Within WC, Co2CuAg [Pmm2] (remark: doubtful: it includes the strain energy of another functional's geometry) is found to have an enthalpy of mixing ΔH_mix from the P-6m2 end members CoAg and CoCu of 31.91 meV atom⁻¹.